DFT results

With an optimally tuned hybrid (PBE-based, with a spin-orbit correction), we obtain for BiCa2I (space group R-3m) a calculated E_g^dir − E_g (optimally tuned hybrid) of 0.09 eV. With r2SCAN, we obtain for a neutral O monovacancy in Ta2BaO6 (space group P-31m) a vacancy-induced Δμ_tot of 0.00 μ_B. Calculations on GaP, doped with 10^16.72 cm⁻³ Zn, grown at 850 °C with anion share 0.48 with VASP (PBEsol with hybrid band edges) yield a log₁₀(p/cm⁻³) of 16.70, an acceptor ionisation energy of 0.0451 eV and a μ − μ_sat of -1.15 eV. Calculations on TiBaRa2O5 (space group Fmmm) with r2SCAN yield a cell volume per atom of 18.6 A^3/atom. Calculations on NiLa2Ba4O8 (space group I4/mmm) with r2SCAN yield an E_f of -2.82 eV per atom. With r²SCAN+rVV10, we obtain for a (0001) slab of PbSbO3Cl (space group R-3) a semilocal ionization energy of 7.78 eV and a semi-local DFT electron affinity (EA) of 4.52 eV. With r²SCAN+rVV10, we obtain for HgLu2S4 (space group P2/c) a cell volume per atom of 24.8 A^3/atom. Calculations on Al30Ga6N36:Sr with VASP (PBE+U) yield a defect energy level relative to the valence band maximum of 1.422 eV, a log10 hole capture coefficient of -10.9 cm³/s, a T_peak (DLTS) of 772 K and a radiative electron-capture coefficient C_n of 0.118 10⁻¹³ cm³/s. With r²SCAN+rVV10, we obtain for Rb2O (space group P-3m1) a net magnetization of 0.00 μB per atom. With PBE, we obtain for a (221) slab of Pa3As (space group Pm-3m) a surface energy γ of 1.54 J m-2. With VASP (r²SCAN) with the Fermi model, we obtain for 35 nm Si layer doped with 5×10²⁰ cm⁻³ As on a substrate doped with 1×10¹⁷ cm⁻³ In after annealing at 1235 °C for 0.0085 s an advance of the dopant front during drive-in of 6.16 nm, a R_s of 181 Ω/sq, an abruptness at the junction of 0.703 nm/decade and a surface concentration of electrically active dopant of 18.4 10¹⁹ cm⁻³. With PBEsol, we obtain for diamond (111) with mixed Cl/F/H termination (1/3 ML each) (remark: counted from the hydrogen-terminated face) a surface stress change Δτ of -3.62 N/m. Calculations on a (001) slab of VHfGe (space group I4/mmm) with r²SCAN+rVV10 yield a surface energy γ of 2.25 J m-2. With PBE, we obtain for CuMgGe (space group P4/nmm) a density of 5.27 g/cm3, a decomposition energy ΔE_d (compound minus competing phases) of 1 meV atom⁻¹, a cohesive energy per atom of 3.10 eV per atom and a DOS at the Fermi level of 0.30 per eV per atom. With r2SCAN, we obtain for AlH3 (space group Fd-3m) a density of 1.09 g/cm3, a decomposition energy ΔE_d (compound minus competing phases) of 10 meV atom⁻¹ and a cohesive energy per atom of 2.71 eV per atom. Measurements on AlH3 (R-3c) find a density of 1.48 g/cm³ and a cohesive energy of 2.67 eV per atom. With r²SCAN+rVV10, we obtain for Ba2CaO6 (space group P2_1/c) an E_f of -2.14 eV per atom. Calculations on ThBa2P2 (space group P-3m1) with r²SCAN+rVV10 yield a cell volume per atom of 36.2 A^3/atom. With r2SCAN, we obtain for Be4Hf3H (space group Imm2) a density of 9.29 g/cm3, a decomposition energy ΔE_d (compound minus competing phases) of 20 meV atom⁻¹, a cohesive energy per atom of 4.82 eV per atom and a DOS at the Fermi level of 0.52 per eV per atom. With PBE, we obtain for a (111) slab of La3Li (space group Pm-3m) a surface energy γ of 0.70 J m-2. Calculations on Si: silicon with 2 B added and 3 Si removed, in charge state −1, structure 745c97 with r2SCAN yield a ΔE vs. initial structure of -0.33 eV. Calculations on Al-doped 4H-SiC (N_Al = 10^20.3 cm⁻³, T_growth = 2100 °C, anion share = 1) with our DFT code (r²SCAN) yield a log₁₀(p/cm⁻³) of 20.11, a log₁₀(compensating charge density/cm⁻³) of 16.06 and a μ − μ_sat of -0.262 eV. With r²SCAN+rVV10, we obtain for In2NaCl3 (space group Cmmm) a net magnetization of 0.00 μB per atom. With r²SCAN+rVV10, we obtain for the (0001) surface of RePd (space group P-6m2) a surface energy γ of 2.62 J m-2. Calculations on a (01-12) slab of BiLiF6 (space group R-3) with r²SCAN+rVV10 yield a semilocal ionization energy of 11.08 eV and a semi-local DFT electron affinity (EA) of 7.39 eV. Calculations on ordered Hf0.5Zr0.5O2 (space group P2_1) with r2SCAN yield an E_f of -3.75 eV per atom. With evGW0, we obtain for AlLiK2Cl6 (space group P-3m1) a calculated band gap of 8.26 eV. With r2SCAN, we obtain for LuY2Pt (space group Pnma) (species: H2 O2) a negative of the reaction energy for H2 uptake of 2.40 eV per molecule, a gravimetric H2 uptake in the first step of 0.37 %, a negative of the reaction energy for O2 uptake of 12.90 eV per molecule and a gravimetric O2 uptake in the first step of 4.4 %. With r2SCAN, we obtain for the (0001) surface of La2ZnTiO6 (space group R-3) a surface energy γ of 1.19 J m-2. With PBE, we obtain for a (331) slab of Sc (space group Fm-3m) a surface energy γ of 1.24 J m-2. Calculations on IrRh2Ni (space group P4mm) with r2SCAN (remark: the magnetic order is undecided) yield a highest magnetic moment on any atom of 0.50 μ_B, a magnetisation μ_0M of 0.14 T, a magnitude of the spin polarization at the Fermi level of 12 % and a magnetic energy difference ΔE = E_other − E_FM (lowest-energy other order) of 5 meV per magnetic atom. With PBEsol, we obtain for Sc2ThSrSi2 (space group I4mm) a density of 5.30 g/cm3 and a DOS at the Fermi level of 1.21 per eV per atom. With r2SCAN, we obtain for GaPtRh3Mg4 (space group Amm2) an E_f of -0.66 eV per atom.